Simulation summary

DFT (r2SCAN) predicts that shandite-type Ni₃Pb₂Se₂ (R3̄m, No. 166) has an elastic modulus c11 of 87.8 GPa, an elastic modulus c12 of 53.9 GPa, an elastic modulus c13 of 52.3 GPa, an elastic modulus c33 of 102 GPa, an elastic modulus c44 of 37.9 GPa and an elastic modulus c14 of -4.2 GPa.

r²SCAN+rVV10 predicts that V7Te12 (C2/m) has an elastic modulus c11 of 93.7 GPa, an elastic modulus c12 of 21.9 GPa, an elastic modulus c13 of 23.9 GPa, an elastic modulus c22 of 92.4 GPa, an elastic modulus c23 of 23.0 GPa and an elastic modulus c33 of 56.1 GPa.

DFT (r2SCAN) gives Ba1 Mg1 O8 Si2 Sr2 (P3̄m1, No. 164) an elastic modulus c11 of 200 GPa, an elastic modulus c12 of 68.2 GPa, an elastic modulus c13 of 47.7 GPa, an elastic modulus c33 of 270 GPa, an elastic modulus c44 of 61.0 GPa and an elastic modulus c14 of 0.6 GPa.

r²SCAN+rVV10 gives C6H16Cl2N2Pd (Cc) an elastic modulus c11 of 28.4 GPa, an elastic modulus c12 of 8.6 GPa, an elastic modulus c13 of 9.1 GPa, an elastic modulus c22 of 19.2 GPa, an elastic modulus c23 of 12.1 GPa and an elastic modulus c33 of 21.2 GPa.